Simulation summary

We ran HSE on Rb2TeO4 (C2/m, #12) and found that its calculated smallest valence-to-conduction band separation at the same k-point is 4.78 eV, its calculated band gap with SOC is 4.66 eV, its theoretical density is 3.99 g/cm^3 and its E_hull (compound itself excluded from the hull) is -55 meV per atom. When sulvanite-type Cu3NbS4 (P-43m) (no spin) is calculated with HSE, the calculated smallest valence-to-conduction band separation at the same k-point is 3.16 eV and the theoretical density is 3.97 g/cm^3. We ran HSE on CuInZrS3 (Cmcm) and found that its calculated smallest valence-to-conduction band separation at the same k-point is 1.15 eV and its calculated band gap with SOC is 1.14 eV. Experimentally, Sm2O3 (B-form, C2/m) has an optical gap of 5.04 eV (film, 298 K, UV absorption edge). We ran HSE on Sm2O3 (C2/m) (remark: 4f levels left out) and found that its calculated smallest valence-to-conduction band separation at the same k-point is 5.41 eV.